DFT results

crystal & space group & system & method & remark & A$_{iso}$(¹⁷⁷Hf) [MHz] & axial part (A∥ − A$_{iso}$)/2 of the ¹⁷⁷Hf hyperfine tensor [MHz] \\
\hline
HfO$_{2}$ (hafnium oxide) & #29 & defect pair of F at the O position and Al at the Hf position, charge -1, spin 1/2, on the O site with 3 Hf at a mean 2.10 Å, about C1 symmetry, nucleus: Hf with 6 O at 2.05 to 2.38 Å and 1 F at 2.47 Å, with the most spin & DD-PBE0 on HSE06 geometries & hardly checked against measurements for such a metal; this charge is never the stable one; the electron may be partly the host's own; the orbital term is left out, and may be large; the isotropic part lacks core polarization & 17.4 & 6.71 \\